Calculated properties

compound, theory, remark, computed Tauc gap [eV], n (λ = 633 nm)
a-Sn0.51In0.3W0.19Ox, r2SCAN with HSE06's shift, a learned potential made the glass, 3.23, 2.090
a-Hf0.32La0.3Si0.22Al0.16Ox, r2SCAN with HSE06's shift, a learned potential made the glass, 5.87, 1.885